Simulation summary

Crystal  Space group  measured  Functional  Remark  Result
Ba4CoFeN4  Pnma, orthorhombic  -  r²SCAN  -  largest atomic moment 2.48 μB; magnetisation 0.00 T
CrMn2Pd  Pmma  -  r²SCAN  -  largest atomic moment 4.02 μB; magnetisation 0.00 T; size of the spin polarisation at Fermi level 0.00 %
SrZnNiO3  Pmmn, orthorhombic  -  r2SCAN+U  -  largest atomic moment 1.67 μB; magnetisation 0.00 T; lead of parallel spins over the best other order -38 meV per magnetic atom
Mn3Nb2O10  P4_2/mnm, tetragonal  -  r2SCAN+U  -  largest atomic moment 3.37 μB; magnetisation 0.79 T; size of the spin polarisation at Fermi level 100 %; lead of parallel spins over the best other order 15.6 meV per magnetic atom
Mn2PdSi  Fm-3m, cubic  -  r²SCAN  -  largest atomic moment 3.75 μB; magnetisation 0.00 T; size of the spin polarisation at Fermi level 0.00 %; lead of parallel spins over the best other order -103 meV per magnetic atom
Mn2Ti3N5  P4/nmm, tetragonal  -  r²SCAN  the magnetic order is undecided  largest atomic moment 3.42 μB; magnetisation 0.27 T; size of the spin polarisation at Fermi level 10 %; lead of parallel spins over the best other order -129 meV per magnetic atom
Ba3FeWN5  P2_1, monoclinic  -  r²SCAN  -  largest atomic moment 3.11 μB; magnetisation 0.00 T; lead of parallel spins over the best other order -546 meV per magnetic atom
SrCoMoN3  P21  -  r²SCAN  -  largest atomic moment 1.83 μB; magnetisation 0.28 T; size of the spin polarisation at Fermi level 100 %; lead of parallel spins over the best other order 7 meV per magnetic atom
Mn3Fe  R-3m, rhombohedral  -  r²SCAN  -  largest atomic moment 3.39 μB; magnetisation 0.00 T; size of the spin polarisation at Fermi level 0.00 %; lead of parallel spins over the best other order -107 meV per magnetic atom
Li2Zn4Co2Mn3TiO16  P2_1, monoclinic  -  r2SCAN+U  the magnetic order is undecided  largest atomic moment 2.59 μB; magnetisation 0.38 T; lead of parallel spins over the best other order 0.0 meV per magnetic atom
Fe6Co2Rh3Ga  P2/m  -  r²SCAN  -  largest atomic moment 3.23 μB; magnetisation 1.84 T; size of the spin polarisation at Fermi level 44 %; lead of parallel spins over the best other order 83 meV per magnetic atom
Hf2Mn3SiH3  R3m, rhombohedral  -  r²SCAN  -  largest atomic moment 1.87 μB; magnetisation 0.00 T; size of the spin polarisation at Fermi level 0.00 %; lead of parallel spins over the best other order -34 meV per magnetic atom
MnGeSi2N5  P2_1/m, monoclinic  -  r2SCAN+rVV10  -  largest atomic moment 3.14 μB; magnetisation 0.00 T; lead of parallel spins over the best other order -137 meV per magnetic atom
MnZn2As2  Ima2, orthorhombic  -  r²SCAN  -  largest atomic moment 4.01 μB; magnetisation 0.00 T; lead of parallel spins over the best other order -188 meV per magnetic atom
Cd2MnO4  Pbam, orthorhombic  -  r2SCAN+U  the magnetic order is undecided  largest atomic moment 2.72 μB; magnetisation 0.44 T; lead of parallel spins over the best other order 0.0 meV per magnetic atom
Cu3Zn2O5  P-1, triclinic  -  r²SCAN  -  largest atomic moment 0.59 μB; magnetisation 0.00 T; lead of parallel spins over the best other order -42 meV per magnetic atom
U3N5  P21/c  -  r²SCAN  -  largest atomic moment 1.08 μB; magnetisation 0.31 T; size of the spin polarisation at Fermi level 100 %; lead of parallel spins over the best other order 9 meV per magnetic atom
nickel disulphide  Pnnm, orthorhombic  NiS2 (phase not stated): ordered moment 1.17 μB (for Ni, composite of 1.0 and 0.6 muB components, below weak-ferromagnetic transition, non-unique structure, neutron diffraction)  r²SCAN  -  largest atomic moment 1.28 μB; magnetisation 0.00 T; lead of parallel spins over the best other order -133 meV per magnetic atom
Mg2ZrAu  P-3m1, trigonal  -  r²SCAN  the magnetic order is undecided  largest atomic moment 0.78 μB; magnetisation 0.00 T; size of the spin polarisation at Fermi level 0.00 %; lead of parallel spins over the best other order -3 meV per magnetic atom
Ti4Ru3Cu3  P21/m  -  r²SCAN  the magnetic order is undecided  largest atomic moment 0.46 μB; magnetisation 0.01 T; size of the spin polarisation at Fermi level 1 %; lead of parallel spins over the best other order 3 meV per magnetic atom
Al2IrO6  P-31m  -  r²SCAN  -  largest atomic moment 0.87 μB; magnetisation 0.00 T; lead of parallel spins over the best other order -107 meV per magnetic atom
Fe6H  C2/m, monoclinic  -  r²SCAN  -  largest atomic moment 2.82 μB; magnetisation 2.53 T; size of the spin polarisation at Fermi level 57 %; lead of parallel spins over the best other order 15 meV per magnetic atom
ScMoO3  P-1  -  HSE06  -  largest atomic moment 1.45 μB; magnetisation 0.00 T
SrMn3O4  P3_121, trigonal  -  r2SCAN+U  the magnetic order is undecided  largest atomic moment 3.99 μB; magnetisation 0.00 T; lead of parallel spins over the best other order -116 meV per magnetic atom
MoMnIr6  P-6m2, hexagonal  -  r²SCAN  -  largest atomic moment 3.52 μB; magnetisation 0.00 T; size of the spin polarisation at Fermi level 0.00 %; lead of parallel spins over the best other order -107 meV per magnetic atom
TaFeSi  Ama2, orthorhombic  -  r²SCAN  -  largest atomic moment 1.68 μB; magnetisation 0.00 T; size of the spin polarisation at Fermi level 0.00 %; lead of parallel spins over the best other order -17 meV per magnetic atom
MnIr8  I4/mmm  -  r²SCAN  -  largest atomic moment 3.32 μB; magnetisation 0.11 T; size of the spin polarisation at Fermi level 5 %; lead of parallel spins over the best other order 187 meV per magnetic atom
NbMoMn3P5  Pmma, orthorhombic  -  r2SCAN+rVV10  -  largest atomic moment 2.31 μB; magnetisation 0.00 T; size of the spin polarisation at Fermi level 0.00 %; lead of parallel spins over the best other order -100 meV per magnetic atom
Mn13Pd7Ga  I4mm, tetragonal  -  r²SCAN  -  largest atomic moment 4.10 μB; magnetisation 0.00 T; size of the spin polarisation at Fermi level 0.00 %; lead of parallel spins over the best other order -134 meV per magnetic atom
Ba2CaY2C3  P-1  -  r²SCAN  -  largest atomic moment 0.05 μB; magnetisation 0.00 T; size of the spin polarisation at Fermi level 0.00 %
CoZr2Ta2N6  Pmmn, orthorhombic  -  r²SCAN  -  largest atomic moment 1.83 μB; magnetisation 0.00 T; size of the spin polarisation at Fermi level 0.00 %; lead of parallel spins over the best other order -15 meV per magnetic atom
Mo3Mn2C  R3  -  PBEsol  -  largest atomic moment 2.15 μB; magnetisation 0.08 T; size of the spin polarisation at Fermi level 11 %; lead of parallel spins over the best other order -61 meV per magnetic atom